Computed values

Compound	Symmetry	Case	Method	Result
MnTaNb2S6	P6322	-	r²SCAN+rVV10	ρ 5.65 g/cm³; formation energy ΔEcp relative to the most competing phases -1 meV per atom; cohesive energy (E_coh) 5.71 eV per atom; electronic density of states at the Fermi level N(EF) 0.31 per eV per atom
ZnHfS₃	#62	no spin	r²SCAN+rVV10	ρ 5.32 g/cm³; cohesive energy (E_coh) 4.84 eV per atom
Sn₂MoO₇	#4	-	r²SCAN+rVV10	ρ 6.15 g/cm³; formation energy ΔEcp relative to the most competing phases 22 meV per atom; cohesive energy (E_coh) 5.28 eV per atom
Sn₃Se₇	#2	-	r²SCAN+rVV10	ρ 5.64 g/cm³; formation energy ΔEcp relative to the most competing phases 15 meV per atom; cohesive energy (E_coh) 3.32 eV per atom; electronic density of states at the Fermi level N(EF) 0.06 per eV per atom
Ti₃NbP₅	#11	-	r²SCAN+rVV10	ρ 4.72 g/cm³; formation energy ΔEcp relative to the most competing phases 76 meV per atom; cohesive energy (E_coh) 5.44 eV per atom; electronic density of states at the Fermi level N(EF) 0.38 per eV per atom
CuMoF5	C2/c	-	r²SCAN+U	ρ 4.40 g/cm³; formation energy ΔEcp relative to the most competing phases 43 meV per atom
Ca₃Zr₄As₃	#12	-	r²SCAN	ρ 5.02 g/cm³; formation energy ΔEcp relative to the most competing phases 151 meV per atom; cohesive energy (E_coh) 4.64 eV per atom; electronic density of states at the Fermi level N(EF) 0.23 per eV per atom
SrFe₆WO₁₃	#202	-	r²SCAN+U	ρ 5.20 g/cm³
Au2RuO6	P42/mnm	-	r²SCAN	ρ 9.51 g/cm³; formation energy ΔEcp relative to the most competing phases 181 meV per atom; cohesive energy (E_coh) 3.65 eV per atom; electronic density of states at the Fermi level N(EF) 0.41 per eV per atom
Hf₂Te₅	#12	-	r²SCAN+rVV10	ρ 7.39 g/cm³; formation energy ΔEcp relative to the most competing phases 34 meV per atom; cohesive energy (E_coh) 4.51 eV per atom; electronic density of states at the Fermi level N(EF) 0.03 per eV per atom
YGaMoO₆	#4	-	r²SCAN	ρ 5.42 g/cm³; formation energy ΔEcp relative to the most competing phases 59 meV per atom; cohesive energy (E_coh) 5.91 eV per atom
BaSiBi2	P-1	-	r²SCAN	ρ 6.98 g/cm³; formation energy ΔEcp relative to the most competing phases 78 meV per atom; cohesive energy (E_coh) 3.34 eV per atom; electronic density of states at the Fermi level N(EF) 0.25 per eV per atom
Pd₆S	#163	-	r²SCAN	ρ 10.38 g/cm³; formation energy ΔEcp relative to the most competing phases 4 meV per atom; cohesive energy (E_coh) 4.09 eV per atom; electronic density of states at the Fermi level N(EF) 0.57 per eV per atom
NbCoPd₇	#44	-	r²SCAN	ρ 11.20 g/cm³; formation energy ΔEcp relative to the most competing phases 46 meV per atom; cohesive energy (E_coh) 4.66 eV per atom; electronic density of states at the Fermi level N(EF) 0.55 per eV per atom
AlSbSiO₆	#143	-	r²SCAN+rVV10	ρ 4.38 g/cm³; formation energy ΔEcp relative to the most competing phases 76 meV per atom; cohesive energy (E_coh) 5.69 eV per atom
GeMoO5	P4/n	-	r²SCAN	ρ 4.73 g/cm³; formation energy ΔEcp relative to the most competing phases 56 meV per atom; cohesive energy (E_coh) 5.29 eV per atom